Calculated properties

With r²SCAN on r²SCAN+rVV10 geometries, we obtain for an O atom (in C5H13AlO; bonded to C and Al, and to Si of the surface) of reacted AlMe2(OiPr) (inserted into a surface Si-O bond) on dried amorphous SiO2, with strained, exposed Si and 1.4 free OH per nm² (coverage 0.69 per nm²) (remark: one small patch, and a learned potential made the glass; the surface is metastable, as it has a lower form; other products may be lower) a ground-state Bader charge of O of -1.43 e, a Bader charge on core-ionised O, counting the hole's positive charge of -0.84 e and a number of electrons gained by the adsorbate on core-hole formation from Bader analysis, which overestimates the charge transfer of 0.16.